Computed values

## Al8SbAs7 (space group F-43m), Ge on Al's site, an ordered alloy, on the 16e site with 3 As + 1 Sb neighbours at a mean 2.49 Å
DFT (r2SCAN) results
remark: this charge state isn't settled
d_min(Ge–As), q = 0: 2.52 Å
off-centre displacement of the Ge atom at charge 0: 0.06 Å